* interstitial H near the interface of Al2O3 on cation-terminated In0.5Ga0.5As(001), 4.4 Å into the amorphous Al2O3 from interface 1, the upper cation-terminated (001) face of In0.5Ga0.5As against Al2O3, bonded to 1 O at charge +1, bonded to 1 Al at charge -1: DFT-r2SCAN (remark: one site in one model; one charge is only metastable; not converged with the cell's size; its depth differs with its charge; the same calculation in HSE06 missed its lab check) thermodynamic charge-state transition energy (+1/0) from the valence band top of In0.5Ga0.5As 3.33 eV, thermodynamic charge-state transition energy (+1/-1) from the valence band top of In0.5Ga0.5As 1.19 eV